DFT results

Q: What does HSE06-D3(BJ)//r2SCAN+rVV10 give for the reaction O-Sb(NMe2)2* + H2O + H2O → O-Sb(NMe2)(OH)* + HNMe2 + H2O (co-reactant's ligand exchange; following O-H* + Sb(NMe2)3 → O-Sb(NMe2)2* + HNMe2; the grafted Sb is bonded to one O of the surface) on α-cristobalite SiO2(101) with 4.9 single silanols per nm² (1.63 nm² cell) (remark: not checked against measurements)?
A: The co-adsorption energy of both molecules before reaction (negative if bound) is -1.15 eV, the reaction energy (from the separated reactants to the separated products) is -0.13 eV, the reaction energy (from the separated reactants to the separated products, at the best site found) is -0.31 eV, the reaction energy (from the separated reactants to the adsorbed products, before desorption) is -0.98 eV and the desorption energy of both gaseous products is 0.85 eV.